Computed values

Formula  Space group  Case  Functional  Remark  Result
interstitial oxygen at an asymmetric 64° grain boundary in hexagonal close-packed ruthenium, boundary planes (8 -9 1 12)/(3 2 -5 -18)  -  site ranked 64 of 159 by stability with a machine-learned interatomic potential (1 = most stable), 0.8 solute atoms/nm²  RPBE  not checked against measurements  E_seg relative to the most stable site in bulk Ru (negative if bound) -1.33 eV
nitrogen-on-oxygen substitutional defect in amorphous indium-gallium-zinc oxide (In:Ga:Zn molar ratio of 2:1:2)  -  -  DD-PBE0  a learned potential made the glass; not checked against measurements, and a related check on crystals missed  std. dev. of the charge-state transition level ε(+1/-1) over sites 0.26 eV; standard deviation across defect sites of the +1/-1 thermodynamic transition level measured from the valence band edge 0.28 eV
InGaZnO4 (IGZO)  #10  fluorine–nitrogen complex (FO–NO), Ga and Zn ordered in rows, charge 0, on the O site with 2 Ga at 1.88 to 2.15 Å and 2 Zn at 1.97 Å and the O site with 2 Ga at 1.89 to 1.90 Å and 2 Zn at 1.99 to 2.34 Å, atom: Ga with 1 N at 1.90 Å and 4 O at 1.90 to 2.32 Å, 1.9 Å from the defect  HSE06 ΔSCF on r2SCAN geometries  such values missed their lab check, which had only other elements  change in gallium 2p binding energy from its perfect-crystal value -0.44 eV
gaseous MeN=CH2  -  name: N-methylmethanimine  binary-encounter-Bethe (BEB) theory on Hartree-Fock orbitals with an ωB97M-V threshold  not checked against measurements  electron energy E_max at peak ionization cross section 78 eV
dissociation of adsorbed Al(C2H5)F2 into adsorbed Al(C2H5)F and F on the Al/Ir-terminated IrAl(110) surface  -  -  rev-vdW-DF2  this method missed its lab check  intrinsic activation energy of the surface step, from the adsorbed reactant 0.70 eV; apparent activation energy relative to the gas-phase reactant -1.42 eV
wurtzite GaN with substitutional Zn (8.33% of cations) and substitutional O (8.33% of anions)  -  fully relaxed, single Ga44Zn4N44O4 SQS  r2SCAN+rVV10  not checked against measurements  static dielectric constant perpendicular to c at fixed strain 9.64; static k value along c at fixed strain 10.67
scandium-doped tetragonal Hf0.5Zr0.5O2 (P42/nmc), 6.25% of cation sites, with O vacancies on 1.56% (compensating) plus 3.12% (uncompensated) of O sites  -  fully relaxed, single Hf15Zr15Sc2O61 SQS  GGA-PBEsol  not checked against measurements; the tetragonal cell is distorted, and is tetragonal only on average  shortest edge length of the pseudo-cubic unit cell 5.059 Å; intermediate axis length of the pseudocubic unit cell 5.060 Å; pseudocubic long-axis length 5.141 Å
Lu-substituted wurtzite AlN (8.33% cation-site substitution)  -  (0001) film, biaxial strain ε = +3%, one Al44Lu4N48 quasirandom cell, no domain walls  DFT-LDA  not checked against measurements  e33 piezoelectric coefficient 2.63 C/m²; e31 piezoelectric coefficient -0.59 C/m²; e15 piezoelectric coefficient -0.15 C/m²; piezoelectric modulus e31,f of a laterally clamped film -1.90 C/m²
cubic STO  #221  sodium replacing titanium (NaTi)  r2SCAN with HSE06 band edges + a polaron self-interaction correction  a charge may not be stable; the host's gap is unsure; the carriers probably lie mostly on the host's atoms  ε(2−/−) − Ev 0.38 eV; Ec − ε(2−/−) 2.95 eV; ε(3−/2−) − Ev 0.46 eV; Ec − ε(3−/2−) 2.88 eV
the aqueous equilibrium [Ag(H2O)5]⁺ + NO3⁻ ⇌ [Ag(NO3)(H2O)3] + 2 H2O  -  ligand, in any protonation state: nitrate  PBE0-D3(BJ)/SMD//B3LYP-D4 with no outer waters  the same calculation in ωB97M-V/SMD missed its lab check; the method's mean absolute error on like measurements is 8.8 log units; a structure keeps a stray imaginary mode  log K for binding at 25 °C 1.7
IrF4/Ir(211)  -  -  optB88-vdW//rev-vdW-DF2  the same calculation in rev-vdW-DF2 missed its lab check on binding energies; some starts fell apart, so it may be short-lived  G_ads (harmonic), 10 Pa, 200 °C -2.06 eV; G_ads (harmonic), 10 Pa, 300 °C -1.80 eV; G_ads (harmonic), 10 Pa, 400 °C -1.54 eV
gaseous CH2FCN  -  name: fluoroacetonitrile  ωB97M-V without VV10//ωB97X-D3(BJ)  -  permanent electric dipole moment 3.29 D; mean electronic polarisability at zero frequency 4.52 Å^3